Simulation summary

formula	space group	theory	result
Li<sub>2</sub>ScNpTe<sub>4</sub>	P2/m, No. 10	r²SCAN+rVV10	mean atoms-in-molecules (AIM) charge on Li 0.90 e; mean atoms-in-molecules (AIM) charge on Sc 1.71 e; mean atoms-in-molecules (AIM) charge on Np 1.63 e; mean atoms-in-molecules (AIM) charge on Te -1.29 e
GaTi<sub>4</sub>N<sub>2</sub>S	P-6m2, No. 187	r²SCAN	interband imaginary permittivity ε″ at 0.5 eV 58; interband imaginary permittivity ε″ at 0.75 eV 42; interband imaginary permittivity ε″ at 1 eV 30; interband imaginary permittivity ε″ at 1.25 eV 27; interband imaginary permittivity ε″ at 1.5 eV 23; interband imaginary permittivity ε″ at 2 eV 21
Hf<sub>4</sub>MnCo<sub>3</sub>	Pmmm, No. 47	r²SCAN	Hf 5d contribution to N(E<sub>F</sub>) in states per eV per Hf atom 0.30; Mn 3d contribution to N(E<sub>F</sub>) in states per eV per Mn atom 0.42; Co 3d contribution to N(E<sub>F</sub>) in states per eV per Co atom 0.15
Sr<sub>5</sub>Ge<sub>2</sub>Te<sub>2</sub>	Cmce, No. 64	r²SCAN+rVV10	slope of E<sub>g</sub> versus pressure -12.9 meV/GPa; calculated bandgap volume deformation potential α<sub>V</sub> 0.50 eV; calculated volume deformation potential of the minimum direct band gap 0.47 eV; K 38.4 GPa